First-principles data

With HSE06 ΔSCF on r2SCAN+rVV10 geometries, we obtain for a surface O atom (bonded to 4 In; 1.9 Å below the surface's top heavy atom; one of 9 alike) of hydroxylated bixbyite In2O3(111) surface with 3.4 bridging OH groups per nm² a core-level O 1s binding energy (from the vacuum level, calibrated to one measured line) of 533.95 eV and a core-level O 1s binding-energy shift (relative to the substrate's own line) of 0.13 eV.
With r²SCAN, we obtain for an O atom (bonded to 1 In and 3 Zn; 3.34 Å from the defect) at an O vacancy holding two H (charge +2; as one H on metal and a hydroxyl; the missing O was bonded to 2 In, 1 Ga and 1 Zn; nearest metals Ga at 1.7 Å, In at 2.2 Å, Zn at 2.6 Å, In at 2.7 Å and Ga at 3.7 Å) in amorphous In-Ga-Zn oxide (In:Ga:Zn = 1:3:2) (remark: such values missed their lab check; a learned potential made the glass) a quadrupole coupling C_Q of ¹⁷O of -2.84 MHz and a field-gradient asymmetry η of 0.44.
Calculations on an O atom (bonded to 2 In and 2 Zn; 3.01 Å from the defect) at interstitial H (charge -1; as a hydroxyl; nearest metals Zn at 2.4 Å, Ga at 2.5 Å, In at 2.6 Å, In at 2.7 Å and In at 2.8 Å) in amorphous multicomponent oxide with In, Ga and Zn cations in a mole ratio of 5:1:3 with r²SCAN (remark: such values missed their lab check; a learned potential made the glass; metals trap two of the electrons, and in HSE06 such forms are almost never as stable as charge +1) yield a quadrupole coupling C_Q of ¹⁷O of 1.62 MHz and a field-gradient asymmetry η of 0.70.
With HSE06 on r2SCAN geometries, we obtain for a Zn atom (bonded to 4 O at 1.86 to 2.11 Å) in amorphous multicomponent oxide with In, Ga and Zn cations in a mole ratio of 2:1:2 (defect-free, quenched sample 4) (remark: such values missed their lab check; a learned potential made the glass) a quadrupole coupling C_Q of ⁶⁷Zn of -25.5 MHz.
With PBE0-D3(BJ)//ωB97X-D3(BJ), we obtain for the gas-phase dissociative ionization e⁻ + Nb(NtBu)Br2 → NbBr2⁺ + NtBu + 2 e⁻ (remark: not checked against measurements) a thermochemical threshold energy at 0 K of 13.13 eV.
With HSE06 on r2SCAN geometries, we obtain for an O atom (neighbours In at 2.19 Å (which has 6 O), In at 2.25 Å (6 O), In at 2.32 Å (5 O), In at 2.35 Å (5 O); 2.6 Å from the defect) at an O vacancy (charge +1; the missing O was bonded to 3 In; nearest metals In at 1.8 Å, In at 2.3 Å, In at 2.7 Å, In at 3.8 Å and In at 3.9 Å) in amorphous multicomponent oxide with In, Ga and Zn cations in a mole ratio of 4:1:1 (remark: a learned potential made the glass; it may ionize in a larger cell; this form is never the stable one in HSE06) a net s spin on the atom (in its PAW sphere) of 0.012 electrons and a net p spin on the atom (in its PAW sphere) of 0.062 electrons.
With transition-state theory on HSE06-D3(BJ)//r2SCAN+rVV10, we obtain for the reaction N-H* + MoO2Cl2 → N-MoO2Cl* + HCl at a full inhibitor layer of dichlorodimethylsilane (bound by SiMe2Cl2 + H* → SiC2H6Cl* + HCl; 2.6 per nm²) on amorphous Si3N4 with 4.3 NH2 and 4.3 NH per nm² (1.16 nm² cell, gas at 10 Pa) (remark: not checked against measurements; its edge-sharing tetrahedra may be unusually reactive; one patch of a glass that a learned potential made; the slab has a lower form; with estimated vibrations) a Arrhenius activation energy of the reaction from the adsorbed state (400 °C) of 1.30 eV, a log10 of the rate constant of the reaction from the adsorbed state in s⁻¹ (400 °C) of 3.5, a log10 of the reverse rate constant in s⁻¹ (400 °C) of 9.7 and a log10 of the reaction probability per collision (400 °C) of -8.1.
With r²SCAN, we obtain for substitutional lithium on an tantalum site in a-Ta50Si20N30 (mean over sites) (remark: not checked against measurements; a learned potential made the glass) a substitution energy (against bulk Li and bulk Ta) of 0.56 eV.
With B2GP-PLYP-D3(BJ)//ωB97X-D3(BJ), we obtain for gas-phase negative ion formation via e⁻ + IrO2H → Ir(O)H + O⁻ (remark: not checked against measurements) a thermochemical threshold energy at 0 K of 4.88 eV.
Calculations on one Cs atom on free-standing monolayer 1T-PtS2 with one S vacancy in the upper face with rev-vdW-DF2 on r2SCAN+rVV10 geometries (remark: not checked against measurements) yield a barrier to pass through the sheet from where it lands (from above) of 6.31 eV and a barrier to pass through the sheet from where it lands (from below) of 6.01 eV.
Calculations on a Zn atom (neighbours O at 1.96, 2.00 and 2.00 Å; H at 1.64 Å; nearest metal Zn at 2.89 Å; 1.64 Å from the defect) at an O vacancy holding two H (charge 0; as two H on metals; the missing O was bonded to 1 Ga and 3 Zn; nearest metals Zn at 1.7 Å, Zn at 1.9 Å, Zn at 1.9 Å, Ga at 2.4 Å and In at 3.5 Å) in amorphous multicomponent oxide with In, Ga and Zn cations in a mole ratio of 1:2:1 with HSE06 on r2SCAN geometries (remark: such values missed their lab check; a learned potential made the glass; includes a lasting rearrangement of the glass) yield a quadrupole coupling C_Q of ⁶⁷Zn of 17.4 MHz and a field-gradient asymmetry η of 0.84.
Calculations on the ledge along [1-210] characteristic of vicinal planes tilted towards (10-10) from the (10-11) face of Ru in P6_3/mmc (unreconstructed, terrace ending in a close pair of planes, one layer high, from the vicinal (20-21) surface with terraces 8.5 Å wide, lowest-energy edge termination in PBEsol, whose least coordinated atom is Ru with 8 neighbours) with r2SCAN+rVV10 on rescaled PBEsol geometries (remark: this method missed its lab check; depends on the convention for the terraces' area, here their perpendicular projection) yield a step formation energy per period of 307 meV and a step formation energy per length of 113.7 meV/Å.
Calculations on an O atom (bonded to 3 In; 2.89 Å from the defect) at an O vacancy holding one H (charge +1; as H on metal; the missing O was bonded to 3 In and 1 Zn; nearest metals Zn at 1.9 Å, In at 2.2 Å, In at 2.3 Å, In at 2.7 Å and Zn at 3.6 Å) in amorphous multicomponent oxide with In, Ga and Zn cations in a mole ratio of 1:1:2 with HSE06 on r2SCAN geometries (remark: such values missed their lab check; a learned potential made the glass; includes a lasting rearrangement of the glass) yield a quadrupole coupling C_Q of ¹⁷O of 2.08 MHz.
Calculations on an unsupported 8-cation-layer HfO2 (112) slab cleaved from the tetragonal P42/nmc phase (indexed on a 3.6 × 3.6 × 5.2 Å cell, with 1 NH3 taken up on each face per 36 Å² cell) with r2SCAN+rVV10 (remark: not checked against measurements; it may have no barrier to the lower form; only metastable) yield a change from the bulk in the spacing between cation layers 1 and 2 (counted from the surface, mean of both faces) of -8.4 %, a change from the bulk in the spacing between cation layers 2 and 3 (counted from the surface, mean of both faces) of 4.0 %, a change from the bulk in the spacing between cation layers 3 and 4 (counted from the surface, mean of both faces) of 0.2 % and a change from the bulk in the spacing between cation layers 4 and 5 (counted from the surface, mean of both faces) of 0.1 %.
Calculations on the transition state for diffusion of O into the Si-terminated C54-TiSi2(111) surface (axes a < b < c, the most weakly bound atom of an adsorbed layer of 4.4 O atoms/nm² (3 per cell), with the others left on the surface, between its most stable site on the surface and that up to 2.15 Å deep) with rev-vdW-DF2 (remark: the clean surface is partly reconstructed) yield a height of O above the clean surface's top atoms of -0.77 Å, a distance from O to the nearest Si of 1.71 Å, a distance from O to the nearest Ti of 1.91 Å, a distance from O to the nearest other O of the layer of 2.51 Å and a Bader charge of O of -1.47 e.
Calculations on a C atom (in C7H11Ru; bonded to H, 2 C and Ru) of the adsorbed product of the step O-H* + Ru(EtCp)(dmpd) → O-Ru(dmpd)* + EtCpH (dmpd = 2,4-dimethylpentadienyl) on α-cristobalite SiO2 (101) with silanol number αOH = 4.9 nm⁻² (single silanols) (coverage 0.61 per nm²) with r2SCAN ΔSCF on r2SCAN+rVV10 geometries (remark: its lab check passed, but had no case like this; the product may have lower forms) yield a core-level C 1s binding energy (from the vacuum level of the adsorbate-free surface, calibrated to one measured line) of 290.62 eV.
With RPBE on rescaled r2SCAN geometries, we obtain for cleavage through a sheet of Te on Al sites in the (111) plane of Al in Fm-3m (3.63 Te per nm² or 1 per 4 primitive cells of the plane, neutral cell, cut between atomic planes 2.30 Å apart) (remark: the same calculation in r2SCAN missed its lab check; the guests' form in the crystal is probably only metastable) a change in the relaxed work of separation per Te atom (its segregation energy from the crystal to the new surface, negative if it embrittles) of -2.21 eV and a relative change in the relaxed work of separation (from the pure crystal's) of -81.9 %.
Calculations on an isolated system of one neutral zirconium atom and one neutral thallium atom (lowest electronic state found, spin-unrestricted) with scalar-relativistic r2SCAN yield an expectation value of S² (0.8 Å apart) of 3.76, an expectation value of S² (0.9 Å apart) of 3.76, an expectation value of S² (1 Å apart) of 3.76, an expectation value of S² (1.1 Å apart) of 3.76, an expectation value of S² (1.2 Å apart) of 3.76 and an expectation value of S² (1.3 Å apart) of 8.76.
Calculations on N on O's site next to interstitial H in HfSiO4 in I41/amd (charge -1, spin 1/2, about C1 symmetry, nucleus: O with 1 Si at 1.61 Å and 2 Hf at 2.21 Å, 2.21 Å from the atom with the most spin) with r2SCAN on HSE06 geometries (remark: this charge is never the stable one) yield a quadrupole coupling eQVzz/h of ¹⁷O of -2.40 MHz and a net spin on the atom (in its Voronoi cell) of 0.032 electrons.
Calculations on an O atom (bonded to 2 Si at 1.62 to 1.65 Å with an angle of 150°; 3.5 Å from the defect's centre; 0.1 Å into the amorphous SiO2 from the interface) at a Si dangling bond (backed by three Si, a centre of the Pb family) (charge 0; spin moment 1 μB; 1.2 Å into the Si from the interface) in a stack of Si(110) with an overlayer of SiO2 (model 2) with r2SCAN ΔSCF on HSE06 geometries (remark: atoms' shifts narrowly missed their lab check; one small model of the interface; the mean of any spin-split line) yield a core-level O 1s binding-energy shift (relative to the same atom without the defect) of 0.00 eV.
Calculations on the first intermediate in the aqueous cleavage of the Si-N bond of Si(NH2)2-NH in the ring Si(NH2)2NH(SiH2NH) (a cluster model of silicon nitride) by acid hydrolysis with H3O⁺ (3 further explicit waters, etchant at 1 mol/L, associative path; at this point: adduct) with ωB97M-V/SMD//B3LYP-D4 yield a Si-N Wiberg bond order (bond to the leaving group) of 0.61, an intrinsic atomic orbital charge on the central Si of 1.72 e, an intrinsic atomic orbital charge on the leaving N of -1.18 e and a Si-O Wiberg bond order (new bond) of 0.52.
With rev-vdW-DF2, we obtain for Si-terminated ZrSi2(021) with one Zr atom 4.3 Å below the surface replaced by P (axes c < a < b, P relaxes off the site) (remark: this method missed its lab check on pure metals) a substitution energy (P taken from gaseous PH3 minus 3/2 H2, Zr returned to solid Zr) of 3.87 eV.
With LDA, we obtain for ZrO2 + 9.38 at.% Ba (cation basis), orthorhombic Pbca, antipolar, with 4.69% of O sites empty to balance the dopant charge (stress-free, one quasi-random Zr29Ba3O61 cell) (remark: not checked against measurements; the polar phase is strongly distorted) an energy relative to the polar Pca21 phase of -3.0 meV per formula unit.
With PBE0-D3(BJ), we obtain for the gas-phase reaction Se(vinyl)2 → Se(vinyl) + vinyl a Se-C distance to the leaving ligand in the reactant of 1.889 Å, a total Wiberg-Mayer bond order to the leaving ligand of 1.04, a relaxed force constant of the bond that breaks of 296 N/m, a Bader charge on the leaving ligand in the reactant of -0.15 e and an electronic dissociation energy to unrelaxed fragments of 328 kJ/mol.
With HSE06 on r2SCAN geometries, we obtain for an In atom (bonded to 5 O and 1 H; to 6 O without the defect; 1.92 Å from the defect) at an O vacancy holding two H (charge 0; as two H on metals; the missing O was bonded to 4 In; nearest metals In at 2.1 Å, In at 2.3 Å, In at 2.3 Å, In at 2.5 Å and Zn at 3.5 Å) in low-density amorphous InGaZnO4 (5.53 g/cm³) (remark: such values missed their lab check, which had only other elements; a learned potential made the glass; the structure isn't a minimum in HSE06) a quadrupole coupling C_Q of ¹¹⁵In of 154 MHz.
With scalar-relativistic MP2, we obtain for an isolated pair of neutral Sc and Mn atoms (lowest electronic state found, classical scattering by the repulsive part of the potential, by centre-of-mass energy) (remark: not checked against measurements; less sure, as one determinant describes the pair poorly; far from CCSD(T), as second order isn't enough) a momentum-transfer cross section (at 100 eV) of 2.86 Å², a momentum-transfer cross section (at 300 eV) of 1.79 Å², a momentum-transfer cross section (at 1000 eV) of 0.981 Å² and a momentum-transfer cross section (at 3000 eV) of 0.477 Å².
Calculations on GaCl3 adsorbed on a full inhibitor layer of (dimethylamino)trimethylsilane (bound by SiMe3(NMe2) → SiC5H14N* + ½ H2; 2.0 per nm²) on bare Mo(110) surface (1.54 nm² cell, gas at 10 Pa) with transition-state theory on optB88-vdW//r2SCAN+rVV10 (remark: not checked against measurements; with estimated vibrations) yield a log10 of the equilibrium fractional coverage by the intact molecule, ignoring reactions (250 °C) of 0.0.
With RPBE, we obtain for Sb substituting for Si at the B20 CoSi(001)/O-terminated α-quartz SiO2(0001) coincidence interface (one solute atom per 1.54 nm², matched at 8:7 surface cells, rotated by 0°, SiO2 strained by 2.9% and 1.8%) (remark: the same calculation in r2SCAN missed its lab check; an idealized interface, with no sites tried inside the SiO2; the partner has distorted; the host has moments that may be an artifact; the interface was relaxed in a higher electronic state; the conductor would break within itself first; the fracture surfaces are metastable; the bare oxygen-rich face may have a lower form) a Rice-Wang change in the work of separation per solute atom (negative if embrittling) (solute on the CoSi fracture surface) of -1.69 eV.
Calculations on a 5-layer stack of BN in Ab Bc Ca Ac Ba stacking (sites lettered from the bottom, anions in capitals) with HSE06 on r2SCAN+rVV10 geometries (remark: not checked against measurements) yield a conduction band minimum relative to the vacuum above (at M) of -1.164 eV, a share of the conduction band minimum on layer 1 from the bottom of 3 %, a share of the conduction band minimum on layer 2 from the bottom of 15 %, a share of the conduction band minimum on layer 3 from the bottom of 39 %, a share of the conduction band minimum on layer 4 from the bottom of 34 % and a share of the conduction band minimum on layer 5 from the bottom of 8 %.
Calculations on the reaction Cl* + H* → HCl(g) (recombinative desorption) at neighbouring atoms of two dimers in one row (Si-Cl and Si-H) on otherwise H-covered Si(001)-2×1, calculated in a cell of four dimers (1.18 nm² cell) with r2SCAN+rVV10 yield a zero-point correction to the reaction energy (to the separated products) of -0.08 eV.
With HSE06 on r2SCAN geometries, we obtain for an In atom (bonded to 6 O; 3.69 Å from the defect) at interstitial H (charge -1; as a hydroxyl; nearest metals In at 2.4 Å, In at 2.6 Å, Zn at 2.6 Å, In at 2.6 Å and In at 3.3 Å) in amorphous multicomponent oxide with In, Ga and Zn cations in a mole ratio of 2:1:1 (remark: such values missed their lab check, which had only other elements; a learned potential made the glass; it may ionize in a larger cell; metals trap two of the electrons, and in HSE06 such forms are almost never as stable as charge +1) a quadrupole coupling C_Q of ¹¹⁵In of -330 MHz.
Calculations on the aqueous cleavage of the Si-O bond of Si(OSiH3)(OH)2-OSiH3 (a cluster model of SiO2) by HF with H3PO4 (3 further explicit waters, etchant at 1 mol/L, its parts already together, associative path) with r2SCAN-D4/SMD//B3LYP-D4 (remark: this method missed its lab check) yield a Gibbs energy of the reactant complex relative to the separated reactants (25 °C) of 17.9 kJ/mol, a Gibbs energy of the first transition state relative to the separated reactants (Si-F forms and H transfer, 25 °C) of 53.4 kJ/mol, a Gibbs energy of the first intermediate relative to the separated reactants (adduct, 25 °C) of 39.4 kJ/mol, a Gibbs energy of the second intermediate relative to the separated reactants (adduct, 25 °C) of 39.2 kJ/mol, a Gibbs energy of the third transition state relative to the separated reactants (Si-O breaks, 25 °C) of 45.0 kJ/mol and a Gibbs energy of the product complex relative to the separated reactants (25 °C) of 16.4 kJ/mol.